## Mg2HfZr3N6 [P-1]
r2SCAN meta-GGA results
photon-energy span of the optically clear window above the lowest-lying plasmon mode: 0.58 eV
photon-energy span of the hyperbolic band: 0.16 eV
chroma in the L*a*b* color space: 42
color coordinate L*: 49
CIELAB red–green component: 41
b* color value (+ yellow, − blue): 6

## CaTm5MgS8 [Cmc21]
r2SCAN meta-GGA results
photon-energy span of the optically clear window above the lowest-lying plasmon mode: 1.38 eV
photon-energy span of the hyperbolic band: 1.04 eV
chroma in the L*a*b* color space: 21
color coordinate L*: 48
CIELAB red–green component: 17
b* color value (+ yellow, − blue): 13

## Ba7Bi8O24 [Pm-3m]
r2SCAN meta-GGA results
photon-energy span of the optically clear window above the lowest-lying plasmon mode: 0.57 eV
photon-energy span of the hyperbolic band: 0.00 eV
chroma in the L*a*b* color space: 21
color coordinate L*: 31
CIELAB red–green component: -10
b* color value (+ yellow, − blue): -19

## Sc7Ti2TaN10 [P-1]
r2SCAN meta-GGA results
photon-energy span of the optically clear window above the lowest-lying plasmon mode: 0.00 eV
photon-energy span of the hyperbolic band: 0.00 eV
chroma in the L*a*b* color space: 24
color coordinate L*: 42
CIELAB red–green component: 19
b* color value (+ yellow, − blue): -15